Simulation summary

compound & space group & functional & result \\
\hline
MgIrP & Pnma & DFT (r2SCAN) & plasma energy 3.50 eV; root-mean-square Fermi velocity 5.25 ×10⁵ m/s; ρ0 × λ 22.1 ×10⁻¹⁶ Ω m²; minimum plasma energy ħω_p 2.87 eV; highest plasma frequency ωp in any direction 4.09 eV; ρ × λ (best axis) 16.4 ×10⁻¹⁶ Ω m² \\
MgN2I2 & C2/m & r2SCAN+rVV10 & cell volume per atom 30 Å^3/atom \\